DFT results

Compound; Space group; System; Method; Formation energy [eV]
VHf2AlO8; I-4, No. 82; neutral O monovacancy (v_O) (next to 1 Al), supercell size: 24 atoms, reference: pure elements; PBE; 4.00
SnGe2Sb6S3Te9; Cm, No. 8; neutral Te monovacancy (V_Te) (site 6 of 6), supercell size: 42 atoms, reference: pure elements; r2SCAN+rVV10; 1.75
InAlAsSb; R3m; neutral Al vacancy, 28-atom cell, from the pure elements; PET-MAD-S 1.6 (machine-learned potential); 0.95
W2Ni3Si; P63/mmc; neutral Si-on-Ni antisite, 36-atom cell, from the pure elements; PBE; -0.96